With r2SCAN+U, we obtain for Cs4Pb3PuBr12 in C2/m, #12 a magnitude of ms(Pu) with SOC of 5.10 μB and a net spin magnetic moment including spin–orbit interaction of 5.40 μB per formula unit.
With r2SCAN meta-GGA, we obtain for MnNiPtCu in F-43m, #216 a magnitude of ms(Mn) with SOC of 3.78 μB, a magnitude of ms(Ni) with SOC of 0.74 μB, a magnitude of ms(Pt) with SOC of 0.24 μB and a net spin magnetic moment including spin–orbit interaction of 4.65 μB per formula unit.